Simulation summary

- Ni₄Zn₂AlGe(112) surface (space group Pmmm), no spin: r2SCAN surface energy 1.40 J/m²
- BiAsO₃(010) surface (space group P2₁/c): r2SCAN surface energy 0.16 J/m²
- LiHgCd₃InTe₂Se₄ (space group P-42₁m): r2SCAN formation energy -0.69 eV per atom
- stannite-type Cu₂ZnSiTe₄: HSE06 volume 26.9 Å³ per atom